First-principles data

According to r²SCAN, NaAlNpO5 (C2/c, No. 15) has an electron mass (at 2° from c) of 1.7 m_e, an electron mass (along b) of 16 m_e and an electron mass (at 2° from the normal to the bc plane) of 25 m_e. According to r²SCAN, Mg2Sb (P4/nmm, No. 129) has a states at Fermi level with spin-orbit coupling of 0.38 per eV per atom.